{"formula": "orthorhombic EuZnAl3", "sg": "F222", "xc": "PBEsol", "atomic volume [Å^3/atom]": 19.7}
{"formula": "monoclinic ordered Hf0.5Zr0.5PtS4", "sg": "P2/m", "xc": "rev-vdW-DF2", "atomic volume [Å^3/atom]": 20.4}
{"formula": "tetragonal Cs2MgBr2Cl2", "sg": "I4/mmm", "xc": "PBEsol", "atomic volume [Å^3/atom]": 32.5}
{"formula": "monoclinic Sr2CdTeO6", "sg": "C2/m", "xc": "SevenNet-0+D3(BJ) (machine-learned potential)", "atomic volume [Å^3/atom]": 14.0}
{"formula": "rhombohedral FeCo5Pd", "sg": "R3m", "xc": "EAM (force field)", "atomic volume [Å^3/atom]": 11.9}
{"formula": "monoclinic AgSbSe3", "sg": "C2/m", "xc": "PBEsol", "atomic volume [Å^3/atom]": 26.4}
{"formula": "Co2HfSiGe", "sg": "Cmcm", "xc": "SevenNet-l3i5 (machine-learned potential)", "atomic volume [Å^3/atom]": 13.9}
{"formula": "Ag3Au5Ga6", "sg": "Amm2", "xc": "PBEsol", "atomic volume [Å^3/atom]": 17.0}
{"formula": "hexagonal Ba2Ag3In6", "sg": "P-62m", "xc": "r2SCAN", "atomic volume [Å^3/atom]": 27.8}
{"formula": "Ca3MgLa2Pt4", "sg": "C222", "xc": "SCAN+rVV10", "atomic volume [Å^3/atom]": 23.8}
{"formula": "V2PtNi8", "sg": "C2/m", "xc": "SevenNet-l3i5 (machine-learned potential)", "atomic volume [Å^3/atom]": 11.5}
{"formula": "Co3NiIn12", "sg": "Amm2", "xc": "PET-OMat-S (machine-learned potential)", "atomic volume [Å^3/atom]": 21.3}
{"formula": "Ti4C3O", "sg": "R-3m", "xc": "PBEsol", "atomic volume [Å^3/atom]": 9.9}
{"formula": "orthorhombic ordered AlP0.2As0.8", "sg": "Imm2", "xc": "PBEsol", "atomic volume [Å^3/atom]": 22.4}
{"formula": "orthorhombic Pb4CdS5", "sg": "Immm", "xc": "HSE06", "atomic volume [Å^3/atom]": 25.3}
{"formula": "Zr4Fe2As3", "sg": "Amm2", "xc": "PBEsol", "atomic volume [Å^3/atom]": 16.4}
{"formula": "In2SeS4", "sg": "I4/m", "xc": "HSE06", "atomic volume [Å^3/atom]": 25.2}
{"formula": "Co5NiGa6", "sg": "Cmmm", "xc": "PBEsol", "atomic volume [Å^3/atom]": 11.6}
{"formula": "Cs2NpBr6", "sg": "Fm-3m", "xc": "PET-OMat-S (machine-learned potential)", "atomic volume [Å^3/atom]": 41.6}
{"formula": "tetragonal ZnAl", "sg": "P4/nmm", "xc": "r2SCAN", "atomic volume [Å^3/atom]": 15.2}
{"formula": "monoclinic ordered Sc2Te1.5Se1.5", "sg": "C2", "xc": "SevenNet-l3i5+D3(BJ) (machine-learned potential)", "atomic volume [Å^3/atom]": 26.2}
{"formula": "tetragonal WCr2", "sg": "I4/mmm", "xc": "r2SCAN", "atomic volume [Å^3/atom]": 12.9}
{"formula": "hexagonal Zr2PtPdGa2", "sg": "P-6m2", "xc": "PBEsol", "atomic volume [Å^3/atom]": 16.7}
{"formula": "monoclinic Cu2Co8Ni", "sg": "C2/m", "xc": "PET-OMat-S (machine-learned potential)", "atomic volume [Å^3/atom]": 11.0}